{"compound": "3C-carborundum", "method": "SCAN", "remark": "doubtful: it includes the strain energy of another functional's geometry", "relative total energy (P3m1 phase taken as zero) [meV per atom]": -0.53}